Computed values

r²SCAN+rVV10 predicts that the (11-20) surface of MoTc [P-3m1] has a work function of 4.85 eV.

DFT (r2SCAN) predicts that Ca2ZrTiO6 [P21/c] has a net magnetic moment of 0.00 μB per atom.

DFT (r2SCAN) predicts that Li2Pd2H3 [No. 65] has a density of 6.22 g/cm³, an energy above competing phases of 12 meV/atom and a states at Fermi level of 0.13 per eV per atom.

revTPSS predicts that Mg4RhCu [No. 180] has a volume of 17.9 Å³ per atom.

DFT (r2SCAN) gives a (110)-oriented RbBa3O2 surface [No. 63] a surface energy of 0.10 J/m².

r²SCAN+rVV10 gives RbRu(CN)3 [No. 225] a net magnetic moment of 0.00 μB per atom.

r²SCAN+rVV10 predicts that KAlHF3 [No. 65] has a density of 2.80 g/cm³, an energy above competing phases of 21 meV/atom and a cohesive energy of 4.43 eV/atom.

DFT (r2SCAN) gives the (11-20) surface of SrTa4O11 [P6322] a surface energy of 1.17 J/m².